crystal	symmetry	case	method	calculated E$_{g}$ [eV]
monoclinic Cd$_{2}$HgSeTe$_{2}$	Cm, #8	+2.25% shear, axes [001] and [010]	DSH	1.01